Within DFT (r2SCAN), Mg2Cu2O3 (space group C2/m) is found to have an enthalpy of formation of -1.7 eV per atom.

Within DFT (r2SCAN), PtAu2ZrO5 (space group Pmn21) is found to have an enthalpy of formation of -1.4 eV per atom.

Within r²SCAN+rVV10, Mn2BaAs2 (space group I4/mmm) is found to have an enthalpy of formation of -1.0 eV per atom.

Li2C2O4·8H2O (space group P-1) was studied in DFT (r2SCAN), where its enthalpy of formation equals -1.2 eV per atom.

Sn12Fe4Y3Na (space group Pm-3n) was studied in DFT (r2SCAN), where its enthalpy of formation equals -0.2 eV per atom.

Within r²SCAN+rVV10, AgRuS3 (space group P3m1) is found to have an enthalpy of formation of -0.2 eV per atom.

RuBi2O5 (space group P1) was studied in r²SCAN+rVV10, where its enthalpy of formation equals -1.3 eV per atom.

Within r²SCAN+rVV10, Sc2SiTe5 (space group C2/m) is found to have an enthalpy of formation of -0.9 eV per atom.